First-principles data

## (10-10)-oriented RuSrGe3 surface (P63/mmc, #194), 10.6 Å film
PBEsol results
surface energy per unit area: 1.11 J/m²

## (100)-oriented Sn4CdTe5 surface (I4/m, #87), 19.7 Å film
MS1 results
remark: doubtful: it includes the strain energy of another functional's geometry
surface energy per unit area: 0.24 J/m²

## (010)-oriented Pt2Ru5 surface (Immm, #71), 9.5 Å film
PBEsol results
surface energy per unit area: 3.11 J/m²

## Ta2NbRu (Fm-3m), (110) surface, 6.8 Å film
SevenNet-0 (machine-learned potential) results
surface energy per unit area: 2.26 J/m²

## (010)-oriented RuMoNb3 surface (Cmcm, #63), 16.1 Å film
r2SCAN+SOC results
remark: doubtful: it includes the strain energy of another functional's geometry
surface energy per unit area: 3.05 J/m²

## Sc2CS (P63/mmc), (11-20) surface, 6.8 Å film
rev-vdW-DF2 results
remark: doubtful: it includes the strain energy of another functional's geometry
surface energy per unit area: 1.84 J/m²

## (101)-oriented t-HfO2 surface, 5.8 Å film
r2SCAN results
surface energy per unit area: 1.28 J/m²

## TiPd2In (P63/mmc), (11-20) surface, 8.7 Å film
r2SCAN results
surface energy per unit area: 1.58 J/m²